Calculated properties

According to PET-MAD-S 1.6 (machine-learned potential), CuAl3 (space group Pm-3m, #221) has an enthalpy of formation of -0.1 eV atom⁻¹. Experiment gives PbSe (Fm-3m) a bulk modulus of 48.5 GPa. At the DFT (r2SCAN) level, rock-salt PbSe (space group Fm-3m) shows a bulk elastic modulus of 52 GPa. According to CHGNet 0.3.0 (machine-learned potential), Zn4InScO7 (space group P63/mmc, #194) (+3% biaxial strain in the (0001) plane) has a strain energy per atom of 16.47 meV/atom and a half-trace of the in-plane stress tensor (compression negative) of 6.513 GPa. At the DFT (PBEsol) level, Li2NbBiSe6 (space group R-3, #148) shows an a-axis length of 6.324 Å, a c-axis lattice parameter of 19.25 Å, a ρ of 5.901 g/cm3 and an average nearest-neighbour interatomic distance of 2.597 Å. At the DFT (r2SCAN) level, Sn6PbSi3 (space group Cm, #8) (-4.5% uniaxial strain along [100]) shows a distance from Pb to its farthest first-shell neighbor of 2.896 Å and an avg. transverse strain εT of 1.032 %. According to DFT (PBE), ZrNbCu2 (space group Amm2, #38) has a mean atomic volume of 16 Å^3/atom. At the PBE0 level, Pb3HfTiO7 (space group I4mm) shows a theoretical min. direct gap of 3.715 eV. At the hybrid DFT (HSE06) level, Hf2ZrTiO8 (space group I-4) (+2.4% biaxial strain in the (100) plane) shows a theoretical min. direct gap of 5.297 eV.